According to SCAN+rVV10, the (10-10) surface of InSbTe2 (R-3m) (6.4 Å film) has an ionisation energy of 4.8 eV.

At the r2SCAN+rVV10 level, Cu-site Li (LiCu) in a sheet of CuGeO3 (1 in 6) shows a total spin moment ms of the cell of 4 μ_B and a largest local spin magnetic moment μ_spin of 0.686 μ_B.

According to MS1, a sheet of Sn4Ge4Se5Te3 (Pm) (2 layers) (remark: doubtful) has a conduction band minimum below the vacuum level of 3.8 eV.

At the AM05 level, the (110) tetragonal Mn3Nb2Ti surface (P4/mmm) (8.5 Å film) (remark: doubtful: it includes the strain energy of another functional's geometry) shows a γ_surf of 3.0 J/m².

According to DFT (r2SCAN), Al-site Re (ReAl) in AlCr2C MAX phase (P6_3/mmc) (1 in 8) (remark: doubtful) has an a-axis length of 2.838 angstrom, a c of 12.83 angstrom, a mean distance between the dopant and its 12 nearest neighbours of 2.753 angstrom and a per-atom volume change ΔV/V0 of 2.736 %.

According to vdW-DF-C09, the (10-10) hexagonal Zn5Au surface (P-62m) (4.1 Å film) (remark: doubtful: it includes the strain energy of another functional's geometry) has a γ_surf of 1.8 J/m².

According to DFT (r2SCAN), tetragonal Zn2Ag2Ba (I4/mmm) has an a-axis length of 4.789 angstrom, a c of 10.09 angstrom, a mass density of 6.942 g/cm^3, a mean nearest-neighbour distance of 2.822 angstrom and a min. internuclear distance of 2.634 angstrom.

At the r2SCAN+rVV10 level, vanadium-site Li (Li_V) in B2 RuV (Pm-3m) (1 in 16) shows a ΔE_sub of -0.7 eV.

According to r2SCAN+D3(BJ), a neutral Se vacancy (VSe) (next to 3 Al) in monoclinic AlAsSe3 (C2/m) (30-atom cell, from the pure elements) has a ΔEf of 2.1 eV.

According to HSE12s, Ag-site Au (AuAg) (next to 4 Ag, 5 Co and 3 Cu) in monoclinic Cu3Ag2Co2 (Cm) (1 in 10) (remark: doubtful: the run may have ended in a false, metastable or unconverged electronic or spin state) has a spin polarization near EF of -15.76 %, a total spin moment ms of the cell of 19.65 μ_B and a largest local spin magnetic moment μ_spin of 2.056 μ_B.

At the hybrid DFT (HSE06) level, a neutral Nb vacancy (VNb) in cubic Nb4BaLi3O12 (Im-3) (40-atom cell, from the pure elements) (remark: doubtful: it includes the strain energy of another functional's geometry) shows a ΔEf of 13.8 eV.

At the hybrid DFT (HSE06) level, neutral C in an interstitial position (C_i) in tetragonal Ti3B2 (P4/mbm) (30-atom cell, B-rich) (remark: doubtful: it includes the strain energy of another functional's geometry) shows a ΔEf of -0.6 eV.